Simulation summary

In2 N1 Ti6(1 1 1) [Fm-3m] (4.8 Å film) was studied in r²SCAN+SOC, where its electronic DOS in a window of about ±0.2 eV centered on the Fermi energy equals 1.816 states/eV per atom. Ni substituting for Pd (site 3 of 4) in Pd20Te7 [R-3] (1 in 20) was studied in r²SCAN+rVV10, where its electronic DOS in a window of about ±0.4 eV centered on the Fermi energy equals 0.451 states/eV per atom.